{"formula": "amorphous indium gallium oxide with an atomic In:Ga ratio of 1:1", "case": "O atom (bonded to 1 In and 2 Ga at 1.82 to 2.27 Å), quenched structure 4, no defects", "xc": "r2SCAN with semicore states", "remark": "such values missed their lab check; a learned potential made the glass", "¹⁷O C_Q [MHz]": 5.29}
{"formula": "diamond cubic Si", "sg": "Fd-3m", "case": "interstitial As, in its lowest form at each charge", "xc": "DFT-HSE06", "remark": "it may have changed its form", "thermodynamic transition level 0/-1 above the valence band edge for -2% biaxial strain on (001), in the most stable defect orientation [eV]": 0.875}